Computed values

According to PET-OMAD-S (machine-learned potential), La4Ti3O12 (R-3) (+2.25% biaxial strain in the (0001) plane, other dimensions held) has an energy relative to the unstrained structure of 12.82 meV per atom and a mean in-plane stress σ<sub>∥</sub> (positive = tensile) of 6.764 GPa.

At the DFT-r2SCAN level, 4H-ZnS (+0.5% [0001] uniaxial strain) shows an energy relative to the unstrained structure of 0.133 meV per atom and a σ (uniaxial, tension positive) of 0.611 GPa.

According to PET-OMat-S (machine-learned potential), Y<sub>2</sub>PdAg (P4/mmm) (+2% biaxial strain in (110), no Poisson relaxation) has an energy relative to the unstrained structure of 9.095 meV per atom and a mean in-plane stress σ<sub>∥</sub> (positive = tensile) of 3.010 GPa.

At the rigid-ion Morse (force field) level, SnSiO<sub>4</sub> (Cmmm) (+2% [001] uniaxial strain) shows an energy relative to the unstrained structure of 3.687 meV per atom and a σ (uniaxial, tension positive) of 5.781 GPa.

According to SevenNet-l3i5 (machine-learned potential), Hg5Se2Te3 (R3m) (+1.5% uniaxial strain along [1-100]) has an energy relative to the unstrained structure of 0.855 meV per atom and a σ (uniaxial, tension positive) of 0.537 GPa.

According to MACE-MPA-0 (machine-learned potential), Co4PtAl5 (P4/mmm) (+1.12% shear strain between [110] and [001]) has an energy relative to the unstrained structure of 0.559 meV per atom and a shear stress σ<sub>s</sub> of 1.314 GPa.

According to rVV10, monoclinic GaTe (C2/m) (+4.5% strain along the [010] axis, no transverse cell relaxation) has an energy relative to the unstrained structure of 12.25 meV per atom and a σ (uniaxial, tension positive) of 2.634 GPa.

At the DFT-r2SCAN level, MgCdSnS<sub>3</sub> (P3m1) (biaxial ε<sub>∥</sub> = +0.5%, (11-20) plane) shows an energy relative to the unstrained structure of 0.414 meV per atom and a mean in-plane stress σ<sub>∥</sub> (positive = tensile) of 0.625 GPa.

At the DFT-r2SCAN level, Rb<sub>3</sub>RhH<sub>6</sub> (Fm-3m) (-2.4% [110] uniaxial strain) shows an energy relative to the unstrained structure of 1.100 meV per atom and a σ (uniaxial, tension positive) of -0.900 GPa.

At the PET-OMat-S (machine-learned potential) level, MgCd4S2Se3 (Imm2) (-3% biaxial strain in the (001) plane) shows an energy relative to the unstrained structure of 7.513 meV per atom and a mean in-plane stress σ<sub>∥</sub> (positive = tensile) of -1.469 GPa.

At the DFT-PBEsol level, Mg2SiO4 (Fd-3m) (-3.6% biaxial strain in the (001) plane) shows an energy relative to the unstrained structure of 30.50 meV per atom and a mean in-plane stress σ<sub>∥</sub> (positive = tensile) of -15.40 GPa.

According to DFT-PBEsol, hexagonal diamond Si (P6<sub>3</sub>/mmc) (biaxial ε<sub>∥</sub> = +1.5%, (10-10) plane) has an energy relative to the unstrained structure of 5.767 meV per atom and a mean in-plane stress σ<sub>∥</sub> (positive = tensile) of 3.068 GPa.

According to optPBE-vdW, tetradymite-type Sb<sub>2</sub>SeTe<sub>2</sub> (R-3m) (sheared by +2.25% between the [1-100] and [0001] axes) has an energy relative to the unstrained structure of 0.657 meV per atom and a shear stress σ<sub>s</sub> of 0.269 GPa.

According to DFT-PBEsol, tetragonal BaTiO<sub>3</sub> (P4mm) (biaxial ε<sub>∥</sub> = -1.6%, (110) plane) has an energy relative to the unstrained structure of 6.012 meV per atom and a mean in-plane stress σ<sub>∥</sub> (positive = tensile) of -4.913 GPa.

At the EDIP (force field) level, zinc-blende SiC (biaxial ε<sub>∥</sub> = +1%, (111) plane) shows an energy relative to the unstrained structure of 3.252 meV per atom and a mean in-plane stress σ<sub>∥</sub> (positive = tensile) of 4.959 GPa.

According to DFT-r2SCAN, Y<sub>3</sub>Rh<sub>2</sub>Ag (P4/mmm) (biaxial ε<sub>∥</sub> = -0.75%, (001) plane) has an energy relative to the unstrained structure of 0.983 meV per atom and a mean in-plane stress σ<sub>∥</sub> (positive = tensile) of -1.127 GPa.